Simulation summary

1. theta-alumina, N_O–Hᵢ, charge -1, spin 1/2, on the O site with 3 Al at a mean 1.83 Å, about Cs symmetry, nucleus: Al with 6 O at 1.82 to 2.01 Å, 4.1 Å from the atom with the most spin, mean of 2 alike: DD-PBE0 on HSE06 geometries (remark: this charge is never the stable one; the isotropic part lacks core polarization) ²⁷Al Fermi contact coupling A_iso 35.7 MHz, ²⁷Al anisotropic hyperfine constant b (A∥ = a + 2b) 1.34 MHz
2. solid Sn(C7H11N2)2 (C7H11N2 has SMILES CN(C)Cc1ccc[n-]1), molecular crystal in the P21/c structure, primitive cell of 4 formula units: rev-vdW-DF2 (remark: this method missed its lab check on differences between like compounds; melting and decomposition are ignored; this method overstates metal-organics' vapor pressures, on average over tenfold; this functional's sublimation energies depend on the pseudopotentials) decimal logarithm of the saturated vapour pressure in Pa at 25 °C -5.2, decimal logarithm of the saturated vapour pressure in Pa at 125 °C 0.2, decimal logarithm of the saturated vapour pressure in Pa at 175 °C 2.0, decimal logarithm of the saturated vapour pressure in Pa at 225 °C 3.4, temperature giving 1 Torr saturation vapor pressure over the solid 453 K
3. titanium disilicide (TiSi₂) (Cmcm, #63), C49 structure with a < c < b, stretched along [001] under uniaxial stress: DFT-r2SCAN (remark: this method missed its lab check; in r2SCAN an instability sets in before the peak) tensile σ_ideal (first true-stress peak) 28.8 GPa, theoretical strength as a fraction of the modulus of elasticity E 0.102
4. Si2Cl6 adsorbed on Ni/Si-terminated NiSi(111) precovered with 0.6 iPr-dad per nm², 1.54 nm² cell, iPr-dad: 1,4-diisopropyl-1,4-diazabutadiene: RPBE//rev-vdW-DF2 (remark: the same calculation in rev-vdW-DF2 missed its lab check on clean surfaces) Ead (negative = bound) 0.43 eV
5. 4H-SiC (P63mc), Cl on C's site next to P on C's site, 4H polytype, charge -1, spin 1/2, on the hexagonal site of C and the quasi-cubic site of C, about C1 symmetry, nucleus: Si with 4 C at 1.88 to 1.89 Å, 2.68 Å from the atom with the most spin: DFT-HSE06 (remark: probably depends on the cell's size) atomic spin population (Voronoi partitioning) 0.060 electrons, local s-channel spin population (PAW-sphere projection) 0.004 electrons, integrated p spin density inside the atomic PAW sphere 0.004 electrons, d-projected spin magnetization within the atom's PAW sphere 0.013 electrons
6. a-In-Zn-O (cation ratio In:Zn = 5:1), In atom (bonded to 6 O; 3.39 Å from the defect) at interstitial H (charge -1; as H on metal; nearest metals In at 1.9 Å, In at 2.0 Å, In at 2.9 Å, In at 3.1 Å and In at 3.3 Å): LAK on r2SCAN geometries (remark: such values missed their lab check, which had only other elements; a learned potential made the glass; usually not the lowest form at this charge; includes a lasting rearrangement of the glass) quadrupole coupling constant C_Q of ¹¹⁵In -146 MHz
7. Mg3CdTe4 (P-43m), interstitial Co, an ordered alloy: r2SCAN+rVV10 with HSE06 band edges (remark: a lower state may be missing; a further charge may be stable) highest thermodynamically stable charge state 2 e, lowest charge state that is stable -1 e
8. elementary step SiH₃N(CH₃)₂* → N(CH₃)₂* + SiH₃* over the Si termination of CoSi₂(111) covered by an additional 16.1 Si atoms per nm², simulation cell of 1.12 nm² in the surface plane: RPBE//rev-vdW-DF2 (remark: the clean surface's value is doubtful) change in apparent activation energy relative to the clean surface, both measured from the gas phase 0.05 eV
9. t-HfO₂ (101) slab in vacuum (P42/nmc, 6 cation layers), indexed on a 3.6 × 3.6 × 5.2 Å cell, with 2 H2O taken up on each face, doped with 2 N for O and 1 O vacancy per 45 Å² cell, dopants in the second cation layer at the face with the lower vacuum level before doping: PBEsol on r2SCAN+rVV10 geometries (remark: not checked against measurements; includes the doped film's leaving its phase) N solution energy E_sol (NH₃ as source, H₂O as by-product) 2.319 eV per N
10. Ta-site-substituted KTaO₃ in the perovskite structure (4 Nb per 8 f.u.), monoclinic Cc, single special quasirandom structure at zero stress, pseudocubic axes a ≤ b ≤ c: r2SCAN+rVV10 (remark: not checked against measurements) unit-cell dimension a 3.991 Å, cell parameter along the b axis 3.992 Å, lattice parameter c 3.992 Å, formula unit volume Vfu 63.62 Å^3, average cation–anion–cation bond angle between linked octahedra 175.0 degrees
11. the reaction Ni(CH2CHCH2)2(g) + 3 Al(CH3)3(g) → NiAl(s) + 2 Al(CH2CHCH2)(CH3)2(g) + 5/4 C2H4(g) + 5/2 CH4(g): rev-vdW-DF2 (remark: this method missed its lab check, putting depositions too far uphill) ΔE_elec of reaction -2.50 eV, Gibbs reaction energy at 200 °C, all gases at 1 bar each -3.05 eV, Gibbs reaction energy at 300 °C, all gases at 1 bar each -3.18 eV, Gibbs reaction energy at 400 °C, all gases at 1 bar each -3.31 eV
12. sphalerite-structure GaN:(Li,Si) with 2.08 at.% Li and 4.17 at.% Si relative to all cations, zero stress, one Ga₄₅Si₂LiN₄₈ special quasirandom structure (SQS): DFT-r2SCAN (remark: not checked against measurements) energy referenced to the wurtzite polymorph 22.3 meV per formula unit
13. gas-phase protolysis SiH(N(CH3)2)3 + PH3 → CH3N(CH3)SiH(PH2)N(CH3)CH3 + HN(CH3)2: ωB97X-D3(BJ) reacting Si-N bond length in reactant 1 1.72 Å, Mayer bond order of the reacting Si-N bond in the first reactant 1.14, Hirshfeld atomic charge on silicon in reactant 1 0.41 e, bond distance d(H–P) (reactant 2, reacting bond) 1.42 Å, H-P Mayer BO (reacting bond, reactant 2) 0.98
14. monoclinic (P21/c) ZrO2 with N on 3.12% of the anion sites and Cl on 3.12% of the anion sites, stress-free, Zr32O60N2Cl2 cell: r2SCAN+rVV10 (remark: not checked against measurements) shortest pseudocubic lattice parameter 5.165 Å, second-longest pseudocubic lattice parameter 5.276 Å, longest pseudocubic lattice parameter 5.287 Å
15. amorphous InGaZnO4 of low density (4.75 g/cm³), Ga atom (bonded to 4 O; 3.18 Å from the defect) at interstitial H (charge +1; as a hydroxyl; nearest metals Ga at 2.4 Å, Zn at 2.6 Å, In at 2.7 Å, Ga at 3.2 Å and Zn at 3.3 Å): HSE06 on r2SCAN geometries (remark: such values missed their lab check; a learned potential made the glass; includes a lasting rearrangement of the glass; the sign means little, as η is near 1) ⁷¹Ga C_Q 17.0 MHz
16. wurtzite Al₀.₇₅Sc₀.₂₅N alloyed with Zn and Hf at 2.08% and 2.08% of the cation sites, respectively, zero stress, one Al₃₄Sc₁₂HfZnN₄₈ special quasirandom structure (SQS): HSE06 on r2SCAN+rVV10 geometries (remark: this method missed its lab check) calculated E_gap (counting any defect levels) 4.57 eV